Simulation summary

orthorhombic NdIrIn2 (Cmcm, orthorhombic); r²SCAN; elastic constant (C44) 45.2 GPa; elastic constant (C55) 70.3 GPa; elastic constant (C66) 20.8 GPa
tetragonal La2Pd3CuSi4 (P-4m2, tetragonal); r²SCAN; elastic constant (C11) 213 GPa; elastic constant (C12) 60.3 GPa; elastic constant (C13) 98.6 GPa; elastic constant (C33) 185 GPa; elastic constant (C44) 71.0 GPa; elastic constant (C66) 39.3 GPa
orthorhombic Cs2S3 (Cmc2_1, orthorhombic); r²SCAN+rVV10; elastic constant (C11) 23.6 GPa; elastic constant (C12) 15.2 GPa; elastic constant (C13) 10.3 GPa; elastic constant (C22) 24.0 GPa; elastic constant (C23) 11.1 GPa; elastic constant (C33) 20.1 GPa
rhombohedral Ni7(TeO3)6Cl2 (R-3, rhombohedral); r²SCAN+U; elastic constant (C11) 73.2 GPa; elastic constant (C12) 35.4 GPa; elastic constant (C13) 44.8 GPa; elastic constant (C33) 111 GPa; elastic constant (C44) 34.6 GPa; elastic constant (C14) 13.4 GPa